Simulation summary

r2SCAN+rVV10 run on LaTh2Sb3Te [Cc] finished: formation energy = -1.31 eV/atom
DFT-r2SCAN run on NbZr₅C₅ [C2/m] finished: formation energy = -0.87 eV/atom
r2SCAN+rVV10 run on TiPb₂O₆ [P4₂/mnm] finished: formation energy = -1.77 eV/atom
DFT-r2SCAN run on Hf₃Mg [P4/nmm], nonmagnetic calculation finished: formation energy = 0.05 eV/atom
DFT-r2SCAN run on Ga₅Si [P1̄] finished: formation energy = 0.03 eV/atom
DFT-r2SCAN run on ScRh3O6 [R-3] finished: formation energy = -1.59 eV/atom
DFT-r2SCAN run on AlPt₃O₂ [P3̄m1] finished: formation energy = -1.43 eV/atom
DFT-r2SCAN run on Ag₃Co₆C [Fmmm] finished: formation energy = 0.49 eV/atom
DFT-r2SCAN run on MgLiH₃ [Cmcm] finished: formation energy = -0.30 eV/atom
DFT-r2SCAN run on Y₂C₃Se [C2/m] finished: formation energy = -0.85 eV/atom
DFT-r2SCAN run on FeMgCaTe₃ [Pm] finished: formation energy = -0.91 eV/atom
r2SCAN+rVV10 run on Ir₂AsO₅ [P2/m] finished: formation energy = -0.92 eV/atom
r2SCAN+rVV10 run on Au₃Mn₂Sb₃ [P6₃cm] finished: formation energy = -0.08 eV/atom
r2SCAN+U+rVV10 run on PbMnZrO5 [P3] finished: formation energy = -2.43 eV/atom
DFT-r2SCAN run on Ir₂NiO₆ [P321] finished: formation energy = -0.92 eV/atom
DFT-r2SCAN run on Mg3MnScN4 [Cm] finished: formation energy = -1.03 eV/atom
DFT-r2SCAN run on ZrTiO4 [C2/m] finished: formation energy = -3.46 eV/atom [experiment: ZrTiO4 (Pbcn): formation enthalpy -2024.1 kJ/mol (298 K)]
r2SCAN+U run on Ag3NiNbO5 [P-1] finished: formation energy = -1.40 eV/atom
r2SCAN+U run on InPtFeO₅ [P2₁] finished: formation energy = -1.42 eV/atom
r2SCAN+rVV10 run on PmP2O6Br [P21] finished: formation energy = -2.64 eV/atom
DFT-r2SCAN run on TiMnCa₂Sr₂Ge₂O₁₂ [P1] finished: formation energy = -2.74 eV/atom
DFT-r2SCAN run on Mo₄B [Pmmn] finished: formation energy = -0.20 eV/atom
DFT-r2SCAN run on CrMoK₂As₂ [P6̄] finished: formation energy = -0.34 eV/atom
r2SCAN+U+rVV10 run on SnCrF₇ [P2₁/c] finished: formation energy = -2.80 eV/atom
DFT-r2SCAN run on Sc₂BC₂F [Pnma] finished: formation energy = -1.35 eV/atom
r2SCAN+rVV10 run on AgMoAsS [P6̄m2] finished: formation energy = -0.31 eV/atom
DFT-r2SCAN run on As₂O₃F₄ [C2/c] finished: formation energy = -1.68 eV/atom
DFT-r2SCAN run on ScZn2Ge3 [R-3m] finished: formation energy = -0.30 eV/atom
DFT-r2SCAN run on Mg₄Na [Pbcm] finished: formation energy = 0.01 eV/atom
DFT-r2SCAN run on Ga₂CoFe₅ [Pn3̄m] finished: formation energy = -0.10 eV/atom
DFT-r2SCAN run on FeGe2 [P4/mmm] finished: formation energy = 0.14 eV/atom
DFT-r2SCAN run on NbScO₄ [P2₁2₁2] finished: formation energy = -3.31 eV/atom